| Formula | Symmetry | Case | Theory | Remark | Result |
|---|---|---|---|---|---|
| La6MnSn2S14 | No. 143 | - | r2SCAN | the magnetic order is undecided | net magnetic moment 0.22 μB per atom |
| Ba2CaRhV2F14 | No. 15 | - | r²SCAN+U | without scattering by spins | lattice thermal conductivity along a at 300 K by the Boltzmann equation in r2SCAN+U 1.15 W/(m K); lattice thermal conductivity along b at 300 K by the Boltzmann equation in r2SCAN+U 1.38 W/(m K); lattice thermal conductivity along c at 300 K by the Boltzmann equation in r2SCAN+U 1.26 W/(m K); lattice thermal conductivity in its best direction at 300 K by the Boltzmann equation in r2SCAN+U 1.38 W/(m K); mean lattice thermal conductivity with one isotope of each element at 300 K by the Boltzmann equation in r2SCAN+U 1.26 W/(m K) |
| RbNa2CrO4 | No. 121 | - | r²SCAN+U | without LO-TO splitting | highest zone-center phonon frequency 825 cm⁻¹ |
| (001)-oriented LiHf4Te8 surface | No. 12 | - | r2SCAN | - | surface energy 0.12 J/m² |
| V2Mn3Ga | P-3m1 | - | r2SCAN | - | width of the hyperbolic range of photon energy 0.00 eV; chroma C* 1; lightness L* 76; redness a* 0.00; yellowness b* 1; least plasma energy over polarisations 3.76 eV |
| ZnBeO2 | I-42d | - | r²SCANh | - | electronic permittivity 3.43; lowest optical vibration at Γ 178 cm⁻¹; highest vibration at Γ, with the longitudinal shift 917 cm⁻¹ |
| NaSc2AsTe2 | P-3m1 | no spin | r2SCAN | - | density 4.76 g/cm³; cohesive energy 4.20 eV/atom; states at Fermi level 0.031 per eV per atom |
| K2SiAs2 | No. 72 | - | Boltzmann equation in r²SCAN | - | share of the lattice thermal conductivity that is tunnelling between modes at 300 K by the Boltzmann equation in r2SCAN 7.00 %; ratio of the best direction's lattice thermal conductivity to the worst's at 300 K by the Boltzmann equation in r2SCAN 3.22; lattice thermal conductivity in its worst direction at 300 K by the Boltzmann equation in r2SCAN 0.87 W/(m K); mean width of the phonons, as a share of their frequency, at 300 K by the Boltzmann equation in r2SCAN 2.60 %; mean lattice thermal conductivity in r2SCAN at 300 K 1.6 W/(m K) |
| Mg2Si5N8 | No. 9 | - | r²SCAN with the gap of HSE06, with independent particles | - | film's extinction coefficient k at 193 nm 0.16; film's refractive index n at 193 nm 2.46 |
| D024 TiPd3 | P63/mmc | - | r2SCAN | - | ratio of the second-greatest to the greatest of the three principal plasma energies 0.91; share of sunlight that a flat surface absorbs 37 %; transmittance of daylight through a film 10 nm thick 9 %; plasmonic quality −ε1/ε2 at 633 nm 0.00; reflectance at 633 nm 68 %; contrast of the reflectance between polarisations at 633 nm 4 points |
| Hf5Al3C | P63/mcm | (10-11) surface | r2SCAN | - | surface energy 2.14 J/m² |
| (110)-oriented Ag2HgGeTe4 surface | No. 82 | - | r²SCAN+rVV10 | - | surface energy 0.43 J/m² |
| (221)-oriented Fe5Ga3 surface | No. 65 | - | r2SCAN | - | work function 4.65 eV |
| In2TeS | No. 156 | - | vdW-DF-cx | - | formation energy -0.25 eV per atom |
| SrCd2P2 | P-3m1 | - | r2SCAN | - | lattice thermal conductivity along a at 300 K by the Boltzmann equation in r2SCAN 4.46 W/(m K); lattice thermal conductivity along b at 300 K by the Boltzmann equation in r2SCAN 4.46 W/(m K); lattice thermal conductivity along c at 300 K by the Boltzmann equation in r2SCAN 3.46 W/(m K); free path beyond which half of the heat is carried at 300 K by the Boltzmann equation in r2SCAN 49.3 nm; mean lattice thermal conductivity with one isotope of each element at 300 K by the Boltzmann equation in r2SCAN 4.23 W/(m K); share of the heat-carrying phonons' scattering that is by four-phonon collisions at 300 K by the Boltzmann equation in r2SCAN 13.0 % |
| AlB2-type ZrB2 | P6/mmm | (11-22) surface | r2SCAN | - | surface energy 3.07 J/m² |
| SnSb4O12 | No. 60 | - | r2SCAN | - | bulk modulus 33 GPa |
| (112)-oriented SrAg2Bi2 surface | No. 129 | - | r2SCAN | - | work function 4.03 eV |
| W17O47 | No. 10 | - | HSE06 | - | calculated band gap 0.00 eV |
| (11-23)-oriented Zr6ON surface | No. 163 | - | r2SCAN | - | work function 3.29 eV |
| orthorhombic GeS | Pnma | scheme: MBD-FI, parts: layers | HSE06+MBD-FI (on r²SCAN+D4's structures) | - | exfoliation energy in HSE06+MBD-FI 28.8 meV/Å² |
| CsCl3 | No. 62 | - | HSE06 | - | net magnetic moment 0.00 μB per atom |
| α-PbO2 | Pbcn | - | G₀W₀@HSE06 with spin-orbit coupling | - | inversion energy by G0W0 (negative if inverted) 0.38 eV; margin of the class by G0W0 0.38 eV |
| MgIrO4 | No. 13 | double counting: following, bands: r2scan, kelvin: 600, wavelength: 633 | r²SCAN+DMFT at 600 K with no U on the anions | as a metal, which may be false | paramagnet's gap in DMFT's optics 0.0 eV; daylight transmittance of a 10 nm film by DMFT 55.3 % |